Computed values

compound  system  method  remark  share of the named motion in the band [%]
α-cristobalite SiO2(101) with a single-silanol density of 4.9 nm⁻²  band of the rock of CH3 bonded to N (the 2nd highest in wavenumber of 3 such; 2 modes per cell) at the reacting site before the step O-Hf(C5H5)(NMe2)2* → O-HfH(C5H5)(NMe2)* + MeN=CH2 (earlier: HfCp(NMe2)3 binds at O-H and loses NMe2 as HNMe2), cell covering 1.6 square nanometres  r2SCAN+rVV10  -  76
hydroxylated α-Al2O3(0001), with 15.3 bridging OH per nm²  band of the bend of OH bonded to two Al and Mo (2 modes per cell) at the reacting site after the step O-H* + O-MoF5* → (O)2MoF4* + HF (earlier: MoF6 binds at O-H and loses F as HF), 1.4 nm² cell  r2SCAN+rVV10  the product may have lower forms; less sure, as it couples to atoms that were held  41
β-Si3N4(0001) surface terminated with 6.0 NH2 and 6.0 NH per nm²  band of the bend of NH bonded to Mo and N (the lower in wavenumber of 2 such; one mode per cell) at the reacting site after the step N-MoF5* + N2H4 → N-MoF4(NHNH2)* + HF (earlier: MoF6 binds at N-H and loses F as HF; one surface proton had also moved), cell covering 1.5 square nanometres  r2SCAN+rVV10  the product may have lower forms; less sure, as it couples to atoms that were held  61
clean Ru(0001) surface  band of the rock of CH3 bonded to N (mixed with the antisymmetric N-C stretch of CH3 bonded to N; the 3rd highest in wavenumber of 4 such; 2 modes per cell) at the reacting site after the step Hf(NMe2)4 → Hf(NMe2)3* + NMe2*, cell covering 1.0 square nanometres  r2SCAN+rVV10  the product may have lower forms  56
otherwise H-terminated Si(110)  band of the bend of H bonded to Ge and Si (mixed with the bend of SiH bonded to three Si; the lower in wavenumber of 2 such; one mode per cell) at the reacting site after the step GeH3* → GeH* + H2(g) (at two bonded surface atoms (Si-GeH3 and Si-H)), cell covering 1.3 square nanometres  r2SCAN+rVV10  the product may have lower forms  46
AlN(10-10), with one NH2 on each top Al and one H on each top N  band of the wag of NH2 bonded to Al and Hf (mixed with the twist of NH2 bonded to Al and Hf; one mode per cell) at the reacting site after the step N-H* + HfCl4 → N-HfCl3* + HCl, 0.9 nm² cell  r2SCAN+rVV10  noisy force constants; the product may have lower forms  51
hydroxylated m-HfO2(-111) with 2.3 terminal and 2.3 bridging OH groups per nm²  band of the torsion of OH bonded to Hf (mixed with the bend of OH bonded to two Hf; one mode per cell) at the reacting site after the step (O)2HfCl2* + H2O → (O)2HfCl(OH)* + HCl (earlier: HfCl4 binds at O-H and loses Cl as HCl, then the grafted group loses Cl as HCl to another O-H), cell covering 1.3 square nanometres  r2SCAN+rVV10  the product may have lower forms  55